First-principles data

an isolated pair of neutral Li atoms, lowest electronic state found, head-on collision, by centre-of-mass energy by scalar-relativistic MP2 (remark: not checked against measurements; less sure, as one determinant describes the pair poorly) → distance of closest approach (at 3 eV) 1.329 Å, distance of closest approach (at 10 eV) 0.857 Å
Cr–Ba pair (neutral atoms, isolated), lowest electronic state found, head-on collision, vs. center-of-mass energy by scalar-relativistic PBE0 (remark: not checked against measurements) → distance of closest approach (at 1 eV) 2.273 Å, distance of closest approach (at 3 eV) 1.965 Å, distance of closest approach (at 10 eV) 1.657 Å, distance of closest approach (at 30 eV) 1.394 Å, distance of closest approach (at 100 eV) 1.107 Å, distance of closest approach (at 300 eV) 0.864 Å
Ti–Cr pair (neutral atoms, isolated), lowest electronic state found, head-on collision, vs. center-of-mass energy by scalar-relativistic PBE0 (remark: not checked against measurements) → distance of closest approach (at 1000 eV) 0.4997 Å, distance of closest approach (at 3000 eV) 0.3342 Å
F–K pair (neutral atoms, isolated), lowest electronic state found, head-on collision, vs. center-of-mass energy by scalar-relativistic ωB97M-V (remark: not checked against measurements) → distance of closest approach (at 1000 eV) 0.366 Å, distance of closest approach (at 3000 eV) 0.2243 Å
Co–Cd pair (neutral atoms, isolated), lowest electronic state found, head-on collision, vs. center-of-mass energy by scalar-relativistic PBE0 (remark: not checked against measurements) → distance of closest approach (at 1 eV) 2.064 Å, distance of closest approach (at 3 eV) 1.881 Å, distance of closest approach (at 10 eV) 1.628 Å, distance of closest approach (at 30 eV) 1.373 Å, distance of closest approach (at 100 eV) 1.087 Å, distance of closest approach (at 300 eV) 0.836 Å
Mo–Ag pair (neutral atoms, isolated), lowest electronic state found, head-on collision, vs. center-of-mass energy by scalar-relativistic PBE0 (remark: not checked against measurements) → distance of closest approach (at 1000 eV) 0.692 Å, distance of closest approach (at 3000 eV) 0.4911 Å
an isolated pair of neutral Tc and In atoms, lowest electronic state found, head-on collision, by centre-of-mass energy by scalar-relativistic Hartree-Fock (remark: not checked against measurements) → distance of closest approach (at 1000 eV) 0.703 Å, distance of closest approach (at 3000 eV) 0.502 Å
an isolated pair of neutral Ni and Zn atoms, lowest electronic state found, head-on collision, by centre-of-mass energy by scalar-relativistic MP2 (remark: not checked against measurements; far from CCSD(T), as second order isn't enough) → distance of closest approach (at 1 eV) 1.687 Å, distance of closest approach (at 3 eV) 1.594 Å, distance of closest approach (at 10 eV) 1.422 Å
an isolated pair of neutral F and Sc atoms, lowest electronic state found, head-on collision, by centre-of-mass energy by scalar-relativistic ωB97M-V (remark: not checked against measurements) → distance of closest approach (at 1000 eV) 0.3763 Å, distance of closest approach (at 3000 eV) 0.2308 Å
an isolated pair of neutral Fe and Pt atoms, lowest electronic state found, head-on collision, by centre-of-mass energy by scalar-relativistic MP2 (remark: not checked against measurements; lacks spin-orbit coupling, which matters here; less sure, as one determinant describes the pair poorly) → distance of closest approach (at 1 eV) 1.745 Å, distance of closest approach (at 3 eV) 1.674 Å, distance of closest approach (at 10 eV) 1.505 Å
Li–Sc pair (neutral atoms, isolated), lowest electronic state found, head-on collision, vs. center-of-mass energy by scalar-relativistic Hartree-Fock (remark: not checked against measurements) → distance of closest approach (at 1 eV) 2.191 Å, distance of closest approach (at 3 eV) 1.669 Å, distance of closest approach (at 10 eV) 1.222 Å, distance of closest approach (at 30 eV) 0.939 Å, distance of closest approach (at 100 eV) 0.641 Å, distance of closest approach (at 300 eV) 0.421 Å
C–Ca pair (neutral atoms, isolated), lowest electronic state found, head-on collision, vs. center-of-mass energy by scalar-relativistic ωB97M-V (remark: not checked against measurements) → distance of closest approach (at 1 eV) 1.573 Å, distance of closest approach (at 3 eV) 1.407 Å, distance of closest approach (at 10 eV) 1.160 Å, distance of closest approach (at 30 eV) 0.945 Å, distance of closest approach (at 100 eV) 0.728 Å, distance of closest approach (at 300 eV) 0.522 Å